Task: estimate the hybrid DFT (HSE06) result for the tetragonal Mg3Sc4Rh (110) surface (space group P4/mmm, tetragonal) (11.5 Å thick film) (remark: doubtful).
Answer: WF 3.49 eV